Q: What does DFT (PBEsol) give for SrSn<sub>2</sub>S<sub>3</sub> (I4/mmm, #139) (remark: doubtful: the k-mesh, or the interpolation on it, may be too coarse)?
A: The absorption edge at α = 10 μm⁻¹ is 1.101 eV.

Q: What does r2SCAN meta-GGA give for CsZnInBr<sub>2</sub>Cl<sub>4</sub> (C2, #5)?
A: The highest Γ-point phonon frequency of the simulation cell is 271.1 cm⁻¹ and the energy of mixing ΔE<sub>mix</sub> (reference states: CsZnInCl<sub>6</sub> and CsZnInBr<sub>6</sub>, both in space group P312) is -1.929 meV per atom.

Task: estimate the r2SCAN meta-GGA result for BaNi2Cu3 (P6/mmm).
Answer: heat of formation 0.08 eV/atom

Q: What does r2SCAN+rVV10 give for ScZrCo<sub>2</sub> (Cmmm, #65)?
A: The mean density of states in a window of roughly ±0.4 eV centred on E<sub>F</sub> is 0.418 states/eV per atom, the near-E<sub>F</sub> spin polarization is 45.85 % and the maximum atom-resolved spin moment is 1.281 μ_B.

Task: estimate the r2SCAN+SOC result for TaW<sub>3</sub>Mo<sub>2</sub> (Cmm2, #35).
Answer: heat of formation -0.04 eV/atom

Q: What does DFT-LDA give for VGaFe<sub>2</sub> (P4/mmm, #123)?
A: The mean density of states in a window of roughly ±0.2 eV centred on E<sub>F</sub> is 0.288 states/eV per atom and the average Fermi velocity is 2.230 10⁵ m/s.

Q: What does HISS+SOC give for BeCd<sub>2</sub>ZnTe<sub>4</sub> (R3m, #160)?
A: The calculated band gap is 1.93 eV.

Q: What does r2SCAN meta-GGA give for Au2Cu (I4/mmm)?
A: The phonon-limited basal-plane resistivity at 300 K is 3.398 micro-ohm cm, the ρ<sub>ph</sub>(300 K) along c is 3.959 micro-ohm cm, the λ is 0.220 and the electronic mean free path at T = 300 K is 26.37 nm.